Calculated properties

| Formula | Symmetry | System | Functional | Remark | Result |
|---|---|---|---|---|---|
| tetragonal Rh4AuSn3 | P4/mmm, tetragonal | - | PBEsol+DMFT | - | largest lasting moment of a d shell in the paramagnet 0.064 μB; largest instantaneous moment of a d shell 1.143 μB; mass enhancement of the quasiparticles 1.107 |
| tetragonal ordered PbS0.25Se0.25Te0.5 | P4mm, tetragonal | - | DFT-LDA | doubtful: it includes the strain energy of another functional's geometry | energy relative to the P4/mmm order -21.08 meV/atom |
| triclinic Pb4H6Cl10Si4 | P-1, triclinic | at p = 4.5 GPa | rVV10 | without LO-TO splitting | top optical phonon 1765 cm-1 |
| cubic Nb15Ga | Pm-3m, cubic | - | GFN1-xTB (tight binding) | - | volume 18.1 Å³/atom |
| monoclinic Sc6Bi2SbS3 | C2/m, monoclinic | - | DFT (PBEsol) | - | volume 20.9 Å³/atom |
| orthorhombic Ba2CuAsBi | Cmc2_1, orthorhombic | - | DFT (PBEsol) | - | density of states within about 0.2 eV of the Fermi level 0.567 states/eV per atom |
| monoclinic In2Ga4SeS5 | Cm, monoclinic | - | PBEsol+D3(BJ) | - | mean electron mass 0.17 m_e |
| Mn6CN2 | P-31m | at 5 GPa | HSE06 hybrid DFT | - | net moment 2.28 μB/atom |
| trigonal RbCuGaF6 | P312, trigonal | - | rev-vdW-DF2 | - | net moment 0.11 μB/atom |
| rhombohedral PtN2O2 | R-3m, rhombohedral | uniaxially strained by +1.2% along [1-100] | r²SCAN+D3(BJ) | - | computed smallest direct gap 2.449 eV |
| C6H2Br2N2O | P212121 | at 4 GPa | DD-r²SCANH | - | computed smallest direct gap 3.575 eV |
| orthorhombic bismuth niobate (BiNbO4) | Cmc2_1, orthorhombic | +1.5% (001) biaxial strain, out-of-plane dimension fixed | MACE-MPA-0 (machine-learned potential) | - | energy relative to the unstrained cell 4.701 meV/atom; mean in-plane stress, positive in tension 3.369 GPa |
| Cs2SnF6 | Fm-3m | - | DFT (PBEsol) | doubtful: two programs disagree under PBEsol | lowest optical phonon at the zone centre (negative if imaginary) 31.42 cm⁻¹ |
| 1T-silicon ditelluride | - | - | rVV10 | - | density of states within about 0.2 eV of the Fermi level 0.525 states/eV per atom; mean Fermi velocity 5.035 10⁵ m/s |
| trigonal Bi2CN2O2 | P-3m1, trigonal | - | GW (G0W0@r²SCAN) | - | onset of strong absorption (10 per μm) 3.338 eV; reflectance at 589 nm 19.01 %; refractive index at 589 nm 2.546; extinction coefficient at 589 nm 0.000; refractive index at 193 nm 2.526; extinction coefficient at 193 nm 2.116 |
| trigonal K2CuCoH6 | P-3m1, trigonal | - | r2SCAN meta-GGA | - | computed smallest direct gap 1.512 eV |